[GGA-PBEsol] Fe4Pd5 (space group I4/mmm): net spin moment = 1.45 Bohr magnetons per atom